First-principles data

AlSc2Si2 in P4/mbm, no. 127, thallium at the aluminum position (Tl_Al), substitution level 1/6; MS-B86bl; density of states N(E) averaged over approximately EF ± 0.4 eV 0.369 states/eV per atom